Simulation summary

MeSH adsorbed on Mo(110), with half a layer of O in threefold hollows (2×1), coverage 0.89 per nm², intact by rev-vdW-DF2 (remark: at best metastable, as a reacted form is lower in r2SCAN+rVV10) -> shortest S(adsorbate)-Mo(surface) bond length 2.58 Å